Computed values

splitting of Mo(C₂H₄)F₅* into co-products MoF₅* and C₂H₄* on the (110) face of molybdenum was studied in rev-vdW-DF2, where its Mo-C distance in the transition state (breaking bond) equals 3.19 Å, its magnitude of the transition state's imaginary frequency (rigid slab) equals 48 cm-1, its net Bader charge on the adsorbate in the transition state equals -2.05 e and its zero-point correction to the forward barrier equals -0.01 eV.